First-principles data

compound; symmetry; method; average volume per atom [Å3/atom]
intermetallic HfZnGa; C2/m, monoclinic; r²SCAN; 16.6